DFT results

| crystal | space group | method | calculated density [g/cm^3] | energy relative to the most stable decomposition products [meV atom⁻¹] | energy of cohesion [eV atom⁻¹] |
|---|---|---|---|---|---|
| Bi2MnTiO6 | P21 | DFT-r2SCAN | 7.10 | 54 | 4.98 |